First-principles data

r2SCAN+rVV10 predicts that a (100)-oriented surface of orthorhombic ZrSe2S (Pnma) has an ionization potential of 5.90 eV.
r2SCAN meta-GGA predicts that tetragonal InMoO3 (P4/nmm) has a computed band gap of 0.22 eV.
r2SCAN+rVV10 predicts that monoclinic MnZr3N5 (P2_1/c) has a density of 5.73 g/cm³, an energy above competing phases of 34 meV/atom and a cohesive energy of 6.62 eV/atom.
r2SCAN meta-GGA gives ZrTi2Si (P4/mmm) a volume of 17.6 Å³ per atom.
r2SCAN0 gives orthorhombic LiRaCl3 (Pnma) a formation energy of -2.61 eV per atom.
r2SCAN meta-GGA gives hexagonal Co6Pd3C (P6_3/mmc) a formation energy of 0.40 eV per atom.
r2SCAN meta-GGA predicts that monoclinic SrGePN3 (C2/m) has a density of 4.00 g/cm³, an energy above competing phases of 191 meV/atom, a cohesive energy of 4.59 eV/atom and a states at Fermi level of 0.07 per eV per atom.
r2SCAN meta-GGA predicts that rhombohedral Mg2InRuO6 (R3) has a bulk modulus of 159 GPa.